Calculated properties

Within r²SCAN, the titanium cobalt palladium silicide TiCoPd3Si10 in Cm, #8 (remark: doubtful: the average over energy may be far from the value at the Fermi level itself, and can even change the other way) is found to have a density of states within about 0.4 eV of the Fermi level of 0.393 states/eV per atom.

rhombohedral Sb was studied in rev-vdW-DF2, where its density of states within about 0.4 eV of the Fermi level equals 0.196 states/eV per atom.